Calculated properties

Crystal & Space group & Functional & Remark & Formation energy [eV per atom] \\
\hline
HfSnS2Se2 & Pm & MACE-MPA-0 (machine-learned potential) & doubtful: it includes the strain energy of another functional's geometry & -0.86 \\